Sc3AlGaN5 in Imm2 by DFT (PBE) (remark: doubtful: the cell and its end members may not have kept one structure) → ΔE_mix vs. Immm Sc3Al2N5 and Immm Sc3Ga2N5 4.236 meV atom⁻¹